Calculated properties

Cs2PdH4 (P42/mnm) by r2SCAN and r2SCAN+rVV10 -> highest polar longitudinal frequency 1564 cm-1
Hf<sub>2</sub>CN<sub>4</sub> (P-3m1) by r2SCAN -> highest polar longitudinal frequency 2237 cm-1
TaK<sub>3</sub>F<sub>8</sub> (P6<sub>3</sub>mc) by r2SCAN -> highest polar longitudinal frequency 634 cm-1
Zn<sub>3</sub>CaF<sub>8</sub> (Cm) by r2SCAN -> highest polar longitudinal frequency 546 cm-1